{"formula": "2H-tantalum(IV) sulfide", "xc": "DFT-LDA", "remark": "doubtful: it includes the strain energy of another functional's geometry", "structural energy difference relative to the P6̄m2 form [meV atom⁻¹]": 3.80}